DFT results

* cubic Pt7Al (Fm-3m), +2% uniaxial strain along [111]: EAM (force field) strain energy 3.492 meV per atom, σ (uniaxial, tension positive) 3.533 GPa
* hexagonal La2O3 (P-3m1), +2% biaxial strain in the (11-20) plane, other dimensions held: DFT-LDA strain energy 11.00 meV per atom, average in-plane stress (tensile positive) 5.234 GPa
* Pt5GaAs (P4/mmm), +4.5% shear strain between [100] and [001]: PET-OMat-S (machine-learned potential) strain energy 6.480 meV per atom, shear stress 2.882 GPa
* Na2O (Fd-3m), +2% biaxial strain in the (111) plane: DFT-LDA strain energy 2.162 meV per atom, average in-plane stress (tensile positive) 0.450 GPa
* Ge4SiC5 (Cm), +1.5% uniaxial strain along [010]: DFT (PBEsol) strain energy 1.908 meV per atom, σ (uniaxial, tension positive) 3.197 GPa
* orthorhombic SbInO3 (Pnma), +3.6% shear strain between [010] and [001]: DFT (PBEsol) strain energy 4.020 meV per atom, shear stress 2.675 GPa
* AlB2-type TiB2 (P6/mmm), +3.38% shear strain between [1-100] and [11-20]: SevenNet-0 (machine-learned potential) strain energy 3.955 meV per atom, shear stress 4.373 GPa
* trigonal CsLiZrF6 (P312), +3% biaxial strain in the (0001) plane, other dimensions held: PET-MAD-S 1.6 (machine-learned potential) strain energy 6.266 meV per atom, average in-plane stress (tensile positive) 1.680 GPa
* Mn2Fe9Co (P-6m2), -3% uniaxial strain along [0001]: PET-OMat-S (machine-learned potential) strain energy 11.57 meV per atom, σ (uniaxial, tension positive) -12.79 GPa
* monoclinic SrGe2I6 (C2/m), +2% biaxial strain in the (001) plane, other dimensions held: rev-vdW-DF2 strain energy 3.015 meV per atom, average in-plane stress (tensile positive) 0.612 GPa
* rock-salt SnTe (Fm-3m), -0.8% uniaxial strain along [001]: DFT (PBEsol) strain energy 0.860 meV per atom, σ (uniaxial, tension positive) -1.115 GPa
* zinc-blende AlN, +4.5% shear strain between [110] and [001]: r2SCAN+D3(BJ) strain energy 12.94 meV per atom, shear stress 8.885 GPa
* MnFe2Co4Pt2 (P3m1), +2% biaxial strain in the (0001) plane, other dimensions held: MACE-MPA-0 (machine-learned potential) strain energy 12.00 meV per atom, average in-plane stress (tensile positive) 7.216 GPa
* orthorhombic SrSc2S3O (Cmc21), +0.75% biaxial strain in the (001) plane: DFT (PBEsol) strain energy 0.745 meV per atom, average in-plane stress (tensile positive) 0.930 GPa
* rhombohedral CdHg3S2Te2 (R3m), -2% uniaxial strain along [1-100]: MACE-MPA-0 (machine-learned potential) strain energy 1.480 meV per atom, σ (uniaxial, tension positive) -0.718 GPa
* monoclinic BeZnHg3Te5 (Pm), -1% biaxial strain in the (001) plane: DFT (PBEsol) strain energy 1.571 meV per atom, average in-plane stress (tensile positive) -0.793 GPa
* orthorhombic CrMn3Ni2 (Amm2), +2.4% biaxial strain in the (001) plane: PET-OMAD-S (machine-learned potential) strain energy 12.98 meV per atom, average in-plane stress (tensile positive) 8.176 GPa
* cubic Y2Si2O7 (Fd-3m), +1% uniaxial strain along [110], other dimensions held: DFT (PBEsol) strain energy 1.215 meV per atom, σ (uniaxial, tension positive) 4.043 GPa
* SO3 (P21/c), +3% biaxial strain in the (001) plane: PET-OMat-S+D3(BJ) (machine-learned potential) strain energy 3.295 meV per atom, average in-plane stress (tensile positive) 1.079 GPa
* ramsdellite TiO2 (Pnma), -1.2% uniaxial strain along [001]: GFN1-xTB (tight binding) strain energy 0.483 meV per atom, σ (uniaxial, tension positive) -1.303 GPa
* wurtzite ZnSe (P63mc), +3% uniaxial strain along [11-20]: Stillinger-Weber (force field) strain energy 5.161 meV per atom, σ (uniaxial, tension positive) 2.556 GPa
* orthorhombic Li3PO4 (Pnma), +3% biaxial strain in the (010) plane, other dimensions held: DFT (PBEsol) strain energy 8.311 meV per atom, average in-plane stress (tensile positive) 4.276 GPa
* monoclinic ordered Ge0.875Si0.125 (Cm), +0.75% uniaxial strain along [100]: r2SCAN meta-GGA strain energy 0.564 meV per atom, σ (uniaxial, tension positive) 1.270 GPa
* monoclinic FePt2Pd6 (C2/m), +1.5% shear strain between [001] and [010]: EAM (force field) strain energy 0.880 meV per atom, shear stress 1.308 GPa
* trigonal GaAl3AsSb3 (P3m1), +2% biaxial strain in the (10-10) plane: DFT (PBEsol) strain energy 7.438 meV per atom, average in-plane stress (tensile positive) 2.151 GPa
* tetragonal Rb2GeBr2I2 (I4/mmm), +2% biaxial strain in the (001) plane, other dimensions held: PET-OMat-S (machine-learned potential) strain energy 3.781 meV per atom, average in-plane stress (tensile positive) 0.689 GPa
* monoclinic CF2OS (P21/c), -1.5% biaxial strain in the (010) plane: rVV10 strain energy 0.588 meV per atom, average in-plane stress (tensile positive) -0.432 GPa
* triclinic C6H14AgN4O12 (P-1), -1% biaxial strain in the (001) plane: r2SCAN+D3(BJ) strain energy 0.302 meV per atom, average in-plane stress (tensile positive) -0.485 GPa
* monoclinic ordered GaP0.6As0.4 (C2), +1.12% shear strain between [010] and [001]: r2SCAN meta-GGA strain energy 0.569 meV per atom, shear stress 0.763 GPa
* monoclinic Ba2BiTaO6, -1% uniaxial strain along [100]: rev-vdW-DF2 strain energy 0.867 meV per atom, σ (uniaxial, tension positive) -1.694 GPa
* trigonal SrRuTeO6 (P312), -1.5% biaxial strain in the (0001) plane: MACE-MPA-0+D3(BJ) (machine-learned potential) strain energy 4.592 meV per atom, average in-plane stress (tensile positive) -3.442 GPa
* orthorhombic tridymite (SiO2) (C2221), +0.8% biaxial strain in the (010) plane: rigid-ion Morse (force field) strain energy 0.243 meV per atom, average in-plane stress (tensile positive) 0.315 GPa